compound, space group, system, theory, net spin magnetic moment per cell [Bohr magnetons], max. atomic spin moment ms [Bohr magnetons]
Cs2V5O13, "I4mm, no. 107", "Vac_Cs^{×}, calculated in a cell of 40 atoms", DFT-LDA, 1, 0.323
α′-digallium trisulfide, "Cc, no. 9", "As_S (site 1 of 3), 1 in every 24 substituted", optB88-vdW, 1, 0.583